Computed values

According to r2SCAN+D3(BJ), chloranil (C<sub>6</sub>Cl<sub>4</sub>O<sub>2</sub>) (biaxially strained by -0.75% in the (001) plane) has a computed smallest direct gap of 1.598 eV.
At the hybrid DFT (HSE06) level, rhombohedral Bi2 Ca1 Li4 (R-3m, no. 166) shows a computed smallest direct gap of 1.558 eV.